DFT results

Stillinger-Weber (force field) gives ordered Zn0.4Hg0.6Se0.2Te0.8 in C2, monoclinic a volume of 30.2 Å³ per atom.

PBEsol gives a (11-20)-oriented surface of Ni4Pt3 in R-3m, rhombohedral (5.3-Å-thick slab) a density of states within about 0.2 eV of the Fermi level of 1.914 states/eV per atom, a spin polarisation near the Fermi level of -56.87 % and a largest spin moment on one atom of 0.839 μB.